Li2FeGaO4 (space group P2/m) by r2SCAN+U shifted to the HSE06 gap -> direct absorption onset at α = 1 μm⁻¹ 3.82 eV, theoretical blueshift of the absorption onset from the bandgap 0.72 eV, direct absorption onset at α = 10 μm⁻¹ 4.61 eV, absorption coefficient at 589 nm from direct transitions 0.00 per μm, ideal solar cell efficiency for a 0.5 μm thick absorber with direct absorption only 0.7 %
Ca6(Te2O6)(TeO3)2Br4 (space group C2/m) by r²SCAN -> average atomic basin volume of calcium from Bader analysis 12.8 Å³, average atomic basin volume of tellurium from Bader analysis 18.8 Å³, average atomic basin volume of bromine from Bader analysis 36.2 Å³, average atomic basin volume of oxygen from Bader analysis 14.6 Å³
SrPb2CdF8 (space group Pmmm) by r2SCAN shifted to the HSE06 gap -> direct absorption onset at α = 1 μm⁻¹ 5.79 eV, theoretical blueshift of the absorption onset from the bandgap 0.71 eV, direct absorption onset at α = 10 μm⁻¹ 6.02 eV, absorption coefficient at 589 nm from direct transitions 0.00 per μm, ideal solar cell efficiency for a 0.5 μm thick absorber with direct absorption only 0.0 %
BaVOF5 (space group Pbcm) by r²SCAN -> elastic stiffness C11 52.4 GPa, elastic stiffness C12 15.5 GPa, elastic stiffness C13 18.5 GPa, elastic stiffness C22 51.8 GPa, elastic stiffness C23 28.1 GPa, elastic stiffness C33 77.4 GPa